## HfVGa, (100) film, about 9 Å thick (on the ordered crystal's own axes), with Si for the outermost Ga
DFT-r2SCAN results
remark: doubtful
net spin moment: 0.28 Bohr magnetons per atom

## (1 1 0) V3Se4 surface in C2/m, 9.6 Å thin film
DFT-PBEsol results
remark: not the ground state
net spin moment: 0.32 Bohr magnetons per atom

## Ni2PtF8 in C2/m, (001) surface, 12.5 Å film
DFT-PBEsol results
remark: not the ground state
net spin moment: 0.36 Bohr magnetons per atom

## Co4Pd3Pt2Ni4 in Cm
DFT-PBEsol results
net spin moment: 0.90 Bohr magnetons per atom